DFT results

Compound; Symmetry; System; Method; Remark; Result
S2 Se2 Sn1 V1; No. 6; isolated sheet, layer number N = 1; LDA; doubtful; work function Φ 5.8 eV
Ba1 Mn2 O5 Sr1; No. 123; Ti at the Mn position, site fraction 1/8; GGA-PBEsol; not the ground state; substitution energy -4.1 eV